First-principles data

## Mn3Fe2Pd (P3m1)
PBEsol results
remark: not the ground state; doubtful
net magnetic moment μ: 0.40 μ_B/atom

## orthorhombic intermetallic WPt₂Co (No. 63)
LDA results
net magnetic moment μ: 0.06 μ_B/atom

## monoclinic tantalum chromium telluride Ta₂CrTe₆ (No. 12)
PBEsol results
net magnetic moment μ: 0.31 μ_B/atom

## orthorhombic intermetallic Fe₅Ni₇ (No. 65)
PBEsol results
net magnetic moment μ: 1.40 μ_B/atom

## DyCsSe2 (R-3m), on the lattice of DyTlSe2
PBEsol+U+SOC results
net magnetic moment μ: 1.22 μ_B/atom

## tetragonal CrRb₂Cl₂Br₂ (No. 139), antiferromagnetic order between adjacent (110) planes
HSE06 results
net magnetic moment μ: 0.00 μ_B/atom

## RaCrS2 (P4/nmm), +4.5% biaxial strain in the (001) plane
TASK results
net magnetic moment μ: 1.00 μ_B/atom

## NaCrHfTe4 (Cm), spins alternating (010) planes
PBEsol results
net magnetic moment μ: 0.00 μ_B/atom

## PtCoCu6 (P4/mmm), +2.4% biaxial strain in the (001) plane
PBEsol results
net magnetic moment μ: 0.17 μ_B/atom

## orthorhombic Ru₂TbCP (No. 63)
r2SCAN results
net magnetic moment μ: 1.21 μ_B/atom

## tetragonal iron nickel antimonide FeNi₆Sb (No. 123)
LDA (VWN) results
net magnetic moment μ: 0.63 μ_B/atom

## trigonal intermetallic RuCo₆Ag₃ (No. 156)
PBEsol results
net magnetic moment μ: 0.91 μ_B/atom

## tetragonal iron zinc silicide Fe₂ZnSi (No. 123)
TM results
net magnetic moment μ: 0.34 μ_B/atom

## monoclinic calcium scandium iron oxide Ca₂ScFe₃O₈ (No. 8), in the Ca₂ScIn₃O₈ lattice
HSE06 results
net magnetic moment μ: 1.07 μ_B/atom

## monoclinic H₂V₂O₅ (No. 12)
PBEsol results
net magnetic moment μ: 0.22 μ_B/atom

## monoclinic MnBa₂B₂O₆ (No. 12), antiferromagnetic order between adjacent (110) planes
HSE06 results
net magnetic moment μ: 0.00 μ_B/atom